DFT results

gas-phase fragmentation of N2H2 into two identical NH units, parent molecule: diazene | PBE0-D3(BJ)//ωB97X-D3(BJ) (remark: not checked against measurements) | bond dissociation energy D_0 5.07 eV
gas-phase diatomic GeH dissociating to Ge + H | CCSD(T)//ωB97X-D3(BJ) (remark: not checked against measurements; an atom's spin-orbit lowering may be too small) | bond dissociation energy D_0 2.79 eV
gas-phase dissociation Zr(NMe2)(OH)2 → Zr(NMe2)(OH) + OH | PBE0-D3(BJ)//ωB97X-D3(BJ) (remark: not checked against measurements; a ground state's spin is unsure) | bond dissociation energy D_0 5.62 eV
gas-phase C6F14 fragmenting into CF3CFCF2CF2CF2CF3 and atomic fluorine, parent molecule: perfluorohexane | ωB97M-V//ωB97X-D3(BJ) (remark: not checked against measurements) | bond dissociation energy D_0 4.91 eV
gas-phase IrH2Cl fragmenting into IrHCl and atomic hydrogen | B2GP-PLYP-D3(BJ)//ωB97X-D3(BJ) (remark: not checked against measurements) | bond dissociation energy D_0 3.08 eV
gas-phase CH3CF2 fragmenting into CH3CF and atomic fluorine, parent molecule: 1,1-difluoroethyl radical | PBE0-D3(BJ)//ωB97X-D3(BJ) (remark: not checked against measurements) | bond dissociation energy D_0 4.86 eV
gas-phase dissociation ZnMe(OtBu) → Zn(OtBu) + CH3 | ωB97M-V//ωB97X-D3(BJ) (remark: not checked against measurements) | bond dissociation energy D_0 3.26 eV
gas-phase dissociation SiCl(NMe2) → Si(NMe2) + Cl | PBE0-D3(BJ)//ωB97X-D3(BJ) (remark: not checked against measurements) | bond dissociation energy D_0 4.45 eV